Simulation summary

| Compound | Symmetry | Method | Mean density of states in a window of roughly ±0.2 eV centred on EF [states/eV per atom] | Voigt–Reuss–Hill shear modulus [GPa] | VRH-averaged elastic modulus E [GPa] | C11 [GPa] | C12 [GPa] | C13 [GPa] |
|---|---|---|---|---|---|---|---|---|
| Mg₄PdAu₂ | R3̄m | PBEsol | 0.322 | 34.86 | 91.06 | 127.3 | 62.11 | 50.18 |